First-principles data

[DFT-PBEsol] LaYbSe3 in Cmcm: K_0 = 70 GPa
[DFT-PBEsol] InGaBSb3 in Imm2, #44: K_0 = 59 GPa
[MACE-MPA-0 (machine-learned potential)] Ti8Ir2Ga in C2/m, #12: K_0 = 139 GPa
[DFT-r2SCAN] Sr2RuCoSi2 in P-4m2, #115: K_0 = 37 GPa
[DFT-PBEsol] Cr3Ni12Zn in P4/mmm, #123: K_0 = 223 GPa
[DFT-r2SCAN] ScCo2Mg in Cmcm (remark: doubtful: the cells may be in different spin or electronic states, so their differences needn't come from the stated change): K_0 = 116 GPa
[MACE-MPA-0 (machine-learned potential)] MnFeCu2Te4 in P-42m (remark: not the ground state): K_0 = 21 GPa
[DFT-PBEsol] Mg3AgCu2 in P4/mmm, #123: K_0 = 75 GPa
[MACE-MPA-0 (machine-learned potential)] Ti5Nb5Mo2 in C2/m: K_0 = 143 GPa
[DFT-PBEsol] Ti3Rh2Pd in P4/mmm, #123: K_0 = 194 GPa
[DFT-r2SCAN] Al4Te3S in Pm-3m: K_0 = 62 GPa
[DFT-PBEsol] Fe5Co in P2/m: K_0 = 205 GPa